Task: estimate the r2SCAN+rVV10 result for the 57Fe Mössbauer spectrum of FeC4O4Br2 (#5).
Answer: ⟨δ⟩ relative to α-Fe -0.08 mm/s

Q: What does r2SCAN+rVV10 give for the 57Fe Mössbauer spectrum of C19H16FeOS (#1)?
A: The ⟨δ⟩ relative to α-Fe is 0.40 mm/s.

Task: estimate the r2SCAN+rVV10 result for the 57Fe Mössbauer spectrum of C11H8Fe2O7Te2 (#2).
Answer: ⟨δ⟩ relative to α-Fe -0.18 mm/s

Q: What does r2SCAN+rVV10 give for the 57Fe Mössbauer spectrum of potassium strontium iron iodide (KSrFe2I8) (#1)?
A: The ⟨δ⟩ relative to α-Fe is 0.62 mm/s.

Q: What does r2SCAN+rVV10 give for the 57Fe Mössbauer spectrum of C10H4Fe2O7S (#2)?
A: The ⟨δ⟩ relative to α-Fe is -0.22 mm/s.

Q: What does r²SCAN give for the 57Fe Mössbauer spectrum of orthorhombic iron disilicide?
A: The ⟨δ⟩ relative to α-Fe is 0.01 mm/s.

Q: What does r2SCAN+rVV10 give for the 57Fe Mössbauer spectrum of C36H36Fe2O2S2Sn (#1)?
A: The ⟨δ⟩ relative to α-Fe is 0.41 mm/s.

Q: What does r²SCAN give for the 57Fe Mössbauer spectrum of Ti3Fe4Al (P4/mmm)?
A: The ⟨δ⟩ relative to α-Fe is -0.16 mm/s.

Task: estimate the r²SCAN result for the 57Fe Mössbauer spectrum of Sc-Hf-Fe compound ScHf5Fe6 (#71).
Answer: ⟨δ⟩ relative to α-Fe -0.15 mm/s

Task: estimate the r²SCAN result for the 57Fe Mössbauer spectrum of beta-iron tetraphosphide (#15).
Answer: ⟨δ⟩ relative to α-Fe 0.07 mm/s

Task: estimate the r2SCAN+rVV10 result for the 57Fe Mössbauer spectrum of C14H8Fe2N2O8Se2 (#4).
Answer: ⟨δ⟩ relative to α-Fe -0.18 mm/s

Q: What does r2SCAN+rVV10 give for the 57Fe Mössbauer spectrum of C11H11Fe2NO7S2 (P-1)?
A: The ⟨δ⟩ relative to α-Fe is -0.21 mm/s.

Q: What does r²SCAN give for the 57Fe Mössbauer spectrum of Ti2Fe2CoRhAl2 (P-4m2)?
A: The ⟨δ⟩ relative to α-Fe is 0.12 mm/s.

Task: estimate the r2SCAN+rVV10 result for the 57Fe Mössbauer spectrum of C16H10Fe4O12S4 (#2).
Answer: ⟨δ⟩ relative to α-Fe -0.19 mm/s

Task: estimate the r2SCAN+rVV10 result for the 57Fe Mössbauer spectrum of C14H8BrFe2NO6S2 (P-1).
Answer: ⟨δ⟩ relative to α-Fe -0.20 mm/s

Q: What does r²SCAN give for the 57Fe Mössbauer spectrum of FeAsTe (P21)?
A: The ⟨δ⟩ relative to α-Fe is 0.33 mm/s.